DFT results

Within HSE06, the hydrogen interstitial complexed with substitutional gold in Si (charge 0, spin 1, about Cs symmetry, nucleus: Si with 3 Si at 2.33 to 2.35 Å and 1 Au at 2.48 Å, 2.48 Å from the atom with the most spin, mean of 2 alike) (remark: the ground state is unsure) is found to have a Voronoi atomic spin population ρ of 0.284 electrons, a Ns↑ − Ns↓ in the atom's PAW sphere of 0.016 electrons, a p-orbital spin population in the atom's PAW sphere of 0.108 electrons and a d contribution to the site's PAW-sphere spin magnetisation of 0.003 electrons.
Within PBEsol on HSE06 geometries, the copper interstitial in monoclinic HfO2 [P21/c] (charge 0, spin 1/2, about C1 symmetry, nucleus: Hf with 7 O at 2.05 to 2.24 Å, 4.83 Å from the atom with the most spin) (remark: this charge is never the stable one) is found to have a Voronoi atomic spin population ρ of 0.014 electrons.
The copper interstitial complexed with carbon incorporated on the oxygen sublattice in α-quartz SiO2 [P3221] (charge 0, spin 1/2, about C1 symmetry, nucleus: Cu with 1 C at 1.82 Å and 1 O at 1.94 Å, part of the defect, 1.82 Å from the atom with the most spin) was studied in PBEsol on HSE06 geometries, where its Voronoi atomic spin population ρ equals 0.172 electrons.
The nitrogen interstitial complexed with the hydrogen interstitial in 4H-SiC (4H polytype, charge +1, spin 1/2, about Cs symmetry, nucleus: Si with 1 N at 1.75 Å and 3 C at 1.84 to 1.88 Å, 1.75 Å from the atom with the most spin) was studied in HSE06, where its Voronoi atomic spin population ρ equals -0.002 electrons, its Ns↑ − Ns↓ in the atom's PAW sphere equals -0.002 electrons, its p-orbital spin population in the atom's PAW sphere equals -0.006 electrons and its d contribution to the site's PAW-sphere spin magnetisation equals 0.005 electrons.